First-principles data

Task: estimate the DFT (PBE) result for ordered In$_{0.75}$Ga$_{0.25}$As (P$\bar{4}$3m) (remark: doubtful; without LO-TO splitting).
Answer: highest zone-center phonon frequency 209 cm-1

Q: What does DFT (LDA) give for C2 Si1 Ti1 (P3m1) (under biaxial strain of +2% in the (0001) plane, other dimensions fixed) (remark: without LO-TO splitting)?
A: The highest zone-center phonon frequency is 805 cm-1.

Task: estimate the DFT (r2SCAN) result for Mo1 Nb1 (Cmmm) (biaxially strained by +3% in the (100) plane) (remark: without LO-TO splitting).
Answer: highest zone-center phonon frequency 221 cm-1

Task: estimate the DFT (PBE) result for Ag1 Ta3 (Pm$\bar{3}$m) (remark: without LO-TO splitting).
Answer: highest zone-center phonon frequency 186 cm-1

Q: What does r2SCAN+D3(BJ)-ATM give for ordered ZnSe$_{0.5}$S$_{0.5}$ (P3m1) (-1% strain applied along the [11$\bar{2}$0] axis) (remark: without LO-TO splitting)?
A: The highest zone-center phonon frequency is 339 cm-1.

Task: estimate the MACE-MPA-0 (machine-learned potential) result for Hf1 O4 Sn1 (Cmmm) (lattice parameters set to SnGeO$_4$ values) (remark: without LO-TO splitting).
Answer: highest zone-center phonon frequency 901 cm-1

Task: estimate the optB88-vdW result for rock-salt HfN (Fm$\bar{3}$m) (biaxially strained by +2.4% in the (001) plane) (remark: without LO-TO splitting).
Answer: highest zone-center phonon frequency 512 cm-1

Q: What does DFT (PBE) give for Cu1 Ir1 (P$\bar{6}$m2) (remark: without LO-TO splitting)?
A: The highest zone-center phonon frequency is 246 cm-1.